Relaxed structures from a DFT study of P on B's site at the B core of the 30° Shockley partial in BAs (F-43m)

They can include metastable forms and reference structures, such as a clean host or a free molecule. Learned potentials proposed many of the starting structures, and made any amorphous part.

The defect in the perfect supercell (As288B287P, charge +2), relaxed in r2SCAN:
576
Lattice="17.5808 -16.5754 0 17.5808 16.5754 0 0 0 13.5337" pbc="T T T"
As 17.583 -14.502 0.001
B 19.536 -13.815 0
As 13.675 -11.737 0
As 19.532 -11.743 0
B 21.486 -11.056 0.001
B 15.628 -11.05 0
As 9.767 -8.977 0
As 15.626 -8.978 0
As 21.477 -8.984 0.002
B 11.721 -8.288 0
B 17.579 -8.289 0
B 23.432 -8.295 0.006
As 11.72 -6.217 0
As 17.576 -6.217 0
As 23.405 -6.222 0.01
B 7.816 -5.527 0
B 13.673 -5.527 0
B 19.528 -5.525 0.001
B 25.357 -5.513 0.038
As 7.815 -3.456 0
As 13.673 -3.456 0
As 19.528 -3.453 0
As 25.376 -3.441 0.002
As 31.267 -3.441 0.012
B 3.912 -2.763 0
B 9.768 -2.766 0
B 15.626 -2.765 0
B 21.48 -2.76 0.002
B 27.323 -2.732 0.038
As 3.91 -0.692 0
As 9.768 -0.695 0
As 15.627 -0.694 0
As 21.482 -0.688 0
As 27.341 -0.655 0.01
As 33.215 -0.685 0.002
B 0.007 0.002 0.001
B 5.863 -0.004 0
B 11.721 -0.006 0
B 17.579 -0.002 0
B 23.435 0.004 0.002
B 29.304 0.011 0.006
As 5.86 2.067 0
As 11.721 2.065 0
As 17.581 2.069 0
As 23.438 2.076 0
As 29.303 2.083 0.002
B 7.814 2.754 0
B 13.674 2.753 0
B 19.533 2.762 0
B 25.391 2.767 0.001
B 31.258 2.766 0.001
As 7.81 4.824 0.002
As 13.679 4.824 0.001
As 19.536 4.833 0
As 25.394 4.838 0
B 9.766 5.509 0
B 15.63 5.518 0
B 21.488 5.525 0
B 27.348 5.526 0
As 9.759 7.58 0.012
As 15.637 7.59 0.002
As 21.49 7.596 0
B 11.726 8.234 0.009
B 17.587 8.286 0
B 23.443 8.287 0
As 17.592 10.357 0.001
As 23.444 10.359 0
B 13.726 11.062 0.009
B 19.542 11.051 0
As 19.54 13.122 0
B 15.641 13.818 0.001
As 11.824 10.285 0.175
B 16.607 -13.812 1.692
As 16.604 -11.741 1.692
As 22.462 -11.746 1.693
B 18.557 -11.052 1.692
B 12.698 -11.049 1.692
As 12.697 -8.978 1.692
As 18.553 -8.98 1.692
As 24.41 -8.986 1.696
B 8.791 -8.288 1.692
B 14.65 -8.288 1.692
B 20.506 -8.29 1.694
As 8.792 -6.217 1.692
As 14.649 -6.217 1.692
As 20.498 -6.218 1.694
As 26.361 -6.227 1.704
B 10.745 -5.527 1.692
B 16.601 -5.526 1.692
B 22.448 -5.521 1.704
B 28.306 -5.513 1.736
As 4.887 -3.455 1.692
As 10.744 -3.456 1.692
As 16.601 -3.455 1.692
As 22.454 -3.45 1.694
As 28.33 -3.441 1.704
B 6.839 -2.765 1.692
B 12.697 -2.766 1.692
B 18.554 -2.763 1.692
B 24.407 -2.756 1.7
B 30.283 -2.754 1.699
As 0.982 -0.689 1.693
As 6.838 -0.694 1.692
As 12.697 -0.695 1.692
As 18.555 -0.692 1.692
As 24.41 -0.684 1.694
As 30.282 -0.681 1.696
B 2.934 -0.001 1.692
B 8.791 -0.006 1.692
B 14.65 -0.005 1.691
B 20.507 0.001 1.692
B 26.361 0.013 1.704
B 32.236 0.004 1.693
As 2.931 2.07 1.692
As 8.79 2.065 1.693
As 14.652 2.066 1.692
As 20.509 2.072 1.692
As 26.368 2.083 1.694
As 32.234 2.076 1.693
B 4.885 2.759 1.692
B 10.743 2.753 1.692
B 16.604 2.758 1.692
B 22.462 2.764 1.692
B 28.324 2.767 1.694
As 10.743 4.823 1.695
As 16.607 4.829 1.692
As 22.464 4.836 1.692
As 28.324 4.839 1.692
B 6.835 5.518 1.693
B 12.7 5.503 1.695
B 18.559 5.523 1.692
B 24.417 5.527 1.692
As 12.712 7.571 1.712
As 18.563 7.594 1.692
As 24.419 7.598 1.692
B 8.783 8.279 1.699
B 14.66 8.28 1.694
B 20.514 8.287 1.692
As 14.68 10.353 1.712
As 20.517 10.358 1.692
B 22.468 11.05 1.691
B 16.625 11.054 1.695
As 16.613 13.125 1.695
B 18.565 13.815 1.692
As 17.583 -14.503 3.384
B 19.536 -13.814 3.384
As 13.674 -11.739 3.384
As 19.533 -11.743 3.384
B 15.628 -11.05 3.384
B 21.486 -11.053 3.384
As 9.767 -8.977 3.383
As 15.626 -8.979 3.384
As 21.482 -8.982 3.384
B 11.721 -8.288 3.383
B 17.579 -8.289 3.384
B 23.436 -8.29 3.386
As 11.72 -6.217 3.383
As 17.576 -6.217 3.384
As 23.432 -6.218 3.386
B 7.816 -5.527 3.383
B 13.673 -5.527 3.383
B 19.527 -5.525 3.386
B 25.384 -5.521 3.389
As 7.815 -3.456 3.383
As 13.673 -3.456 3.383
As 19.529 -3.453 3.384
As 25.388 -3.45 3.386
As 31.262 -3.449 3.388
B 3.912 -2.763 3.383
B 9.768 -2.766 3.383
B 15.626 -2.765 3.383
B 21.481 -2.76 3.386
B 27.34 -2.755 3.389
As 3.91 -0.692 3.384
As 9.768 -0.695 3.384
As 15.626 -0.694 3.383
As 21.482 -0.688 3.384
As 27.346 -0.682 3.386
As 33.213 -0.687 3.384
B 0.004 0.001 3.384
B 5.863 -0.003 3.384
B 11.721 -0.006 3.383
B 17.579 -0.002 3.383
B 23.435 0.004 3.386
B 29.301 0.005 3.386
As 5.861 2.068 3.384
As 11.721 2.065 3.384
As 17.581 2.069 3.383
As 23.438 2.075 3.384
As 29.302 2.077 3.384
B 7.814 2.757 3.384
B 13.675 2.753 3.384
B 19.533 2.762 3.383
B 25.39 2.767 3.386
B 31.256 2.764 3.384
As 7.812 4.828 3.384
As 13.679 4.822 3.387
As 19.536 4.833 3.383
As 25.393 4.838 3.384
B 9.765 5.517 3.384
B 15.63 5.518 3.384
B 21.488 5.525 3.383
B 27.347 5.527 3.384
As 9.765 7.588 3.388
As 15.636 7.59 3.387
As 21.491 7.596 3.383
B 11.718 8.279 3.389
B 17.587 8.286 3.384
B 23.443 8.288 3.383
As 11.729 10.353 3.408
As 17.593 10.357 3.387
As 23.444 10.359 3.383
B 13.681 11.054 3.389
B 19.543 11.051 3.384
As 19.54 13.122 3.384
B 15.634 13.816 3.384
B 16.606 -13.812 5.075
As 16.604 -11.741 5.075
As 22.463 -11.745 5.075
B 18.557 -11.051 5.075
B 12.697 -11.05 5.075
As 12.697 -8.978 5.075
As 18.554 -8.98 5.075
As 24.413 -8.983 5.075
B 8.791 -8.288 5.075
B 14.65 -8.289 5.075
B 20.507 -8.289 5.075
As 8.791 -6.217 5.075
As 14.648 -6.217 5.075
As 20.504 -6.217 5.075
As 26.365 -6.219 5.075
B 10.744 -5.527 5.075
B 16.601 -5.526 5.075
B 22.457 -5.523 5.075
B 28.313 -5.518 5.075
As 4.887 -3.454 5.075
As 10.744 -3.456 5.075
As 16.601 -3.455 5.075
As 22.458 -3.452 5.075
As 28.325 -3.447 5.075
B 6.84 -2.765 5.075
B 12.697 -2.766 5.075
B 18.553 -2.763 5.075
B 24.41 -2.758 5.075
B 30.279 -2.757 5.075
As 0.981 -0.69 5.075
As 6.839 -0.694 5.075
As 12.697 -0.695 5.075
As 18.554 -0.691 5.075
As 24.413 -0.686 5.075
As 30.28 -0.685 5.075
B 2.934 -0.001 5.075
B 8.792 -0.005 5.075
B 14.65 -0.006 5.075
B 20.506 0.001 5.075
B 26.366 0.005 5.075
B 32.234 0.003 5.075
As 2.931 2.07 5.075
As 8.79 2.066 5.075
As 14.652 2.064 5.075
As 20.509 2.073 5.075
As 26.369 2.077 5.075
As 32.233 2.075 5.075
B 4.885 2.76 5.075
B 10.744 2.755 5.075
B 16.604 2.758 5.075
B 22.461 2.764 5.075
B 28.323 2.765 5.075
As 10.744 4.826 5.075
As 16.608 4.829 5.075
As 22.464 4.836 5.075
As 28.324 4.837 5.075
B 6.835 5.521 5.075
B 12.697 5.515 5.075
B 18.56 5.523 5.075
B 24.417 5.527 5.075
As 12.703 7.586 5.075
As 18.564 7.594 5.075
As 24.419 7.598 5.075
B 8.785 8.284 5.075
B 14.654 8.284 5.075
B 20.515 8.287 5.075
As 14.662 10.357 5.075
As 20.518 10.358 5.075
B 22.469 11.05 5.075
B 16.613 11.052 5.075
As 16.611 13.123 5.075
B 18.564 13.814 5.075
As 11.729 10.352 6.742
As 17.583 -14.503 6.766
B 19.536 -13.814 6.767
As 13.674 -11.739 6.766
As 19.533 -11.743 6.766
B 15.628 -11.05 6.766
B 21.486 -11.053 6.766
As 9.767 -8.977 6.767
As 15.626 -8.979 6.766
As 21.482 -8.982 6.766
B 11.721 -8.288 6.767
B 17.579 -8.289 6.766
B 23.436 -8.29 6.765
As 11.72 -6.217 6.767
As 17.576 -6.217 6.766
As 23.432 -6.218 6.764
B 7.816 -5.527 6.767
B 13.673 -5.527 6.767
B 19.527 -5.525 6.764
B 25.384 -5.521 6.761
As 7.815 -3.456 6.767
As 13.673 -3.456 6.767
As 19.529 -3.453 6.766
As 25.388 -3.45 6.764
As 31.262 -3.449 6.762
B 3.912 -2.763 6.767
B 9.768 -2.766 6.767
B 15.626 -2.765 6.767
B 21.481 -2.76 6.765
B 27.34 -2.755 6.761
As 3.91 -0.692 6.766
As 9.768 -0.695 6.767
As 15.626 -0.694 6.767
As 21.482 -0.688 6.766
As 27.346 -0.682 6.764
As 33.213 -0.687 6.766
B 0.004 0.001 6.766
B 5.863 -0.003 6.767
B 11.721 -0.006 6.767
B 17.579 -0.002 6.767
B 23.435 0.004 6.765
B 29.301 0.005 6.765
As 5.861 2.068 6.766
As 11.721 2.065 6.766
As 17.581 2.069 6.767
As 23.438 2.075 6.766
As 29.302 2.077 6.766
B 7.814 2.757 6.766
B 13.675 2.753 6.766
B 19.533 2.762 6.767
B 25.39 2.767 6.764
B 31.256 2.764 6.766
As 7.812 4.828 6.766
As 13.679 4.822 6.763
As 19.536 4.833 6.767
As 25.393 4.838 6.766
B 9.765 5.517 6.766
B 15.63 5.518 6.766
B 21.488 5.525 6.767
B 27.347 5.527 6.766
As 9.765 7.588 6.762
As 15.636 7.59 6.763
As 21.491 7.596 6.767
B 11.718 8.279 6.761
B 17.587 8.286 6.766
B 23.443 8.288 6.767
As 17.593 10.357 6.763
As 23.444 10.359 6.767
B 13.681 11.054 6.761
B 19.543 11.051 6.766
As 19.54 13.122 6.766
B 15.634 13.816 6.766
As 26.361 -6.227 8.446
B 22.448 -5.521 8.447
B 28.306 -5.513 8.415
As 28.33 -3.441 8.446
B 26.361 0.013 8.447
As 12.712 7.571 8.438
As 14.68 10.353 8.438
B 16.607 -13.812 8.458
As 16.604 -11.741 8.458
As 22.462 -11.746 8.457
B 18.557 -11.052 8.458
B 12.698 -11.049 8.458
As 12.697 -8.978 8.458
As 18.553 -8.98 8.458
As 24.41 -8.986 8.455
B 8.791 -8.288 8.459
B 14.65 -8.288 8.458
B 20.506 -8.29 8.456
As 8.792 -6.217 8.459
As 14.649 -6.217 8.458
As 20.498 -6.218 8.456
B 10.745 -5.527 8.459
B 16.601 -5.526 8.458
As 4.887 -3.455 8.458
As 10.744 -3.456 8.459
As 16.601 -3.455 8.458
As 22.454 -3.45 8.456
B 6.839 -2.765 8.459
B 12.697 -2.766 8.459
B 18.554 -2.763 8.458
B 24.408 -2.756 8.451
B 30.283 -2.754 8.451
As 0.982 -0.689 8.457
As 6.838 -0.694 8.458
As 12.697 -0.695 8.458
As 18.555 -0.692 8.458
As 24.41 -0.684 8.456
As 30.282 -0.681 8.455
B 2.934 -0.001 8.458
B 8.791 -0.006 8.458
B 14.65 -0.005 8.459
B 20.507 0.001 8.458
B 32.236 0.004 8.457
As 2.931 2.07 8.458
As 8.79 2.065 8.458
As 14.652 2.066 8.458
As 20.509 2.072 8.458
As 26.368 2.083 8.456
As 32.234 2.076 8.457
B 4.885 2.759 8.458
B 10.743 2.753 8.458
B 16.604 2.758 8.459
B 22.462 2.764 8.458
B 28.324 2.767 8.456
As 10.743 4.823 8.455
As 16.607 4.829 8.458
As 22.464 4.836 8.458
As 28.324 4.839 8.458
B 6.835 5.518 8.457
B 12.7 5.503 8.455
B 18.559 5.523 8.459
B 24.417 5.527 8.458
As 18.563 7.594 8.458
As 24.419 7.598 8.458
B 8.783 8.279 8.451
B 14.66 8.28 8.456
B 20.514 8.287 8.459
As 20.517 10.358 8.458
B 22.468 11.05 8.459
B 16.625 11.054 8.455
As 16.613 13.125 8.455
B 18.565 13.815 8.458
As 11.824 10.285 9.975
As 17.583 -14.502 10.15
B 19.536 -13.815 10.15
As 13.675 -11.737 10.15
As 19.532 -11.743 10.15
B 21.486 -11.056 10.149
B 15.628 -11.05 10.15
As 21.477 -8.984 10.148
B 17.579 -8.289 10.15
B 23.432 -8.295 10.145
As 17.576 -6.217 10.15
As 23.405 -6.222 10.14
B 19.528 -5.525 10.149
B 25.357 -5.513 10.112
As 19.528 -3.453 10.15
As 25.376 -3.441 10.149
As 31.267 -3.441 10.138
B 21.48 -2.76 10.149
B 27.323 -2.732 10.112
As 21.482 -0.688 10.15
As 27.341 -0.655 10.14
As 33.215 -0.685 10.148
B 0.007 0.002 10.15
B 23.435 0.004 10.149
B 29.304 0.011 10.145
As 5.86 2.067 10.15
As 11.721 2.065 10.15
As 23.438 2.076 10.15
As 29.303 2.083 10.148
B 7.814 2.754 10.15
B 25.391 2.767 10.149
B 31.258 2.766 10.149
As 7.81 4.824 10.148
As 13.679 4.824 10.149
As 25.394 4.838 10.15
B 9.766 5.509 10.15
B 27.348 5.526 10.15
As 9.759 7.58 10.138
As 15.637 7.59 10.148
B 11.726 8.233 10.141
As 17.592 10.357 10.149
B 13.726 11.062 10.141
As 19.54 13.122 10.15
B 15.641 13.818 10.15
As 9.767 -8.977 10.15
As 15.626 -8.978 10.15
B 11.721 -8.288 10.15
As 11.72 -6.217 10.15
B 7.816 -5.527 10.15
B 13.673 -5.527 10.15
As 7.815 -3.456 10.15
As 13.673 -3.456 10.15
B 3.912 -2.763 10.15
B 9.768 -2.766 10.15
B 15.626 -2.765 10.15
As 3.91 -0.692 10.15
As 9.768 -0.695 10.15
As 15.627 -0.694 10.15
B 5.863 -0.004 10.15
B 11.721 -0.006 10.15
B 17.579 -0.002 10.15
As 17.581 2.069 10.15
B 13.674 2.753 10.15
B 19.533 2.762 10.15
As 19.536 4.833 10.15
B 15.63 5.518 10.15
B 21.488 5.525 10.15
As 21.49 7.596 10.15
B 17.587 8.286 10.15
B 23.443 8.287 10.15
As 23.444 10.359 10.15
B 19.542 11.051 10.15
B 16.609 -13.81 11.842
As 22.457 -11.75 11.842
As 16.605 -11.739 11.842
B 18.558 -11.051 11.842
B 12.698 -11.049 11.842
As 12.697 -8.978 11.842
As 18.554 -8.98 11.842
As 24.389 -9.004 11.842
B 8.791 -8.288 11.842
B 14.65 -8.288 11.842
B 20.507 -8.29 11.842
As 26.163 -6.29 11.842
As 8.792 -6.217 11.842
As 14.649 -6.217 11.842
As 20.498 -6.218 11.842
B 10.745 -5.527 11.842
B 16.602 -5.526 11.842
B 22.45 -5.522 11.842
P 28.323 -5.525 11.842
As 4.887 -3.455 11.842
As 10.744 -3.456 11.842
As 16.601 -3.455 11.842
As 22.452 -3.45 11.842
As 28.325 -3.233 11.842
B 6.84 -2.765 11.842
B 12.697 -2.766 11.842
B 18.554 -2.763 11.842
B 24.405 -2.754 11.842
B 30.323 -2.733 11.842
As 0.981 -0.69 11.842
As 6.838 -0.694 11.842
As 12.697 -0.695 11.842
As 18.555 -0.692 11.842
As 24.41 -0.682 11.842
As 30.291 -0.656 11.842
B 2.934 -0.002 11.842
B 8.792 -0.006 11.842
B 14.65 -0.005 11.842
B 20.507 0.001 11.842
B 26.362 0.011 11.842
B 32.248 0.011 11.842
As 2.93 2.069 11.842
As 8.79 2.065 11.842
As 14.652 2.065 11.842
As 20.509 2.072 11.842
As 26.368 2.083 11.842
As 32.236 2.082 11.842
B 4.883 2.755 11.842
B 10.744 2.753 11.842
B 16.604 2.758 11.842
B 22.462 2.764 11.842
B 28.324 2.767 11.842
As 10.744 4.824 11.842
As 16.608 4.829 11.842
As 22.464 4.836 11.842
As 28.325 4.839 11.842
B 6.832 5.504 11.842
B 12.698 5.509 11.842
B 18.559 5.523 11.842
B 24.417 5.527 11.842
As 12.713 7.58 11.842
As 18.563 7.594 11.842
As 24.419 7.598 11.842
B 8.777 8.234 11.842
B 14.662 8.279 11.842
B 20.515 8.287 11.842
As 14.671 10.349 11.842
As 20.517 10.358 11.842
B 22.469 11.05 11.842
B 16.619 11.053 11.842
As 16.613 13.124 11.842
B 18.565 13.814 11.842
